First-principles data

- Ti2TaCu6 (space group P6/mmm), (10-10) surface, 12.6 Å film: LDA density of states within about 0.2 eV of the Fermi level 0.913 states/eV per atom
- MnCuPt8Pd6 (space group Cmmm, no. 65): GGA-PBEsol mean distance from Cu to its 12 nearest neighbours 2.713 Å
- TiMo3STe7 (space group Pm): r2SCAN+rVV10 density of states within about 0.4 eV of the Fermi level 0.454 states/eV per atom
- Co3Ag2Cu3 (space group Cm, no. 8), V_{Cu}^0 (next to 2 Ag, 6 Co and 4 Cu), 24-site supercell: HSE (remark: doubtful: the cells may be in different spin or electronic states, so their differences needn't come from the stated change) spin polarisation near the Fermi level -21.39 %, net spin moment of the cell 17.63 μB, largest spin moment on one atom 2.047 μB